DFT results

When KPuGeO5 (C2/c) is calculated with DFT (r2SCAN), the electron band mass is 18.00 m₀.
When aluminate sodalite Sr4Al6O12S is calculated with DFT (r2SCAN), the mean Bader atomic volume of strontium is 20.1 Å³, the mean Bader atomic volume of aluminum is 3.5 Å³, the mean Bader atomic volume of oxygen is 20.2 Å³ and the mean Bader atomic volume of sulfur is 54.6 Å³.
When ScSbTe (Pnma) is calculated with r2SCAN+rVV10, the Sb–Sb nearest-neighbor distance is 2.86 Å, the dNN(Sc–Sb) is 3.00 Å and the dNN(Sc–Te) is 3.05 Å.
When Hf2TiO6 (P42/mnm) is calculated with DFT (r2SCAN), the valence-band hole effective mass within the ab plane is 2.0 m₀ and the hole effective mass along the c axis is 2.3 m₀.
We ran DFT (r2SCAN) on YSc2Rh4Zn (R-3m) and found that its R at λ = 450 nm is 41 %, its R at λ = 550 nm is 45 %, its R at λ = 633 nm is 52 % and its R at λ = 650 nm is 53 %.
When Ti2Ga3 (P4/m) is calculated with DFT (r2SCAN), the elastic constant C16 is -1.2 GPa.
We ran r2SCAN+rVV10 on CsUOSe2 (P21/m) and found that its ΔE_hull is 64 meV atom⁻¹, its cohesion energy is 5.04 eV/atom, its crystallographic density Dx is 5.80 g/cm³ and its formation energy with SOC is -2.052 eV/atom.
We ran DFT (r2SCAN) on VNi9Sb2 (P4/mmm) and found that its bulk modulus B is 197 GPa.
We ran DFT (r2SCAN) on La6NiRhIn2 (P-1) (remark: metallic, and in good metals electrons carry most of the heat) and found that its B/G ratio is 4.36, its longitudinal sound velocity is 3.05 km/s, its shear wave velocity is 1.28 km/s, its Debye velocity is 1.45 km/s, its Debye temperature θD is 135 K and its minimum lattice thermal conductivity κ_min is 0.31 W/(m·K).
We ran DFT (r2SCAN) on La2PtCuZn4 (Amm2) and found that its La 5d PDOS at EF (states/eV/La atom) is 0.72, its La 4f PDOS at EF (states/eV/La atom) is 0.11, its Pt 5d PDOS at EF (states/eV/Pt atom) is 0.13, its Cu 3d PDOS at EF (states/eV/Cu atom) is 0.046 and its Zn 3d PDOS at EF (states/eV/Zn atom) is 0.008.
We ran r2SCAN+U on Sr2FeTaO6 (P21/c) and found that its electron band mass is 3.50 m₀.
When Nb6WMn (I4/mmm) is calculated with DFT (r2SCAN), the ΔEf is 0.0 eV/atom.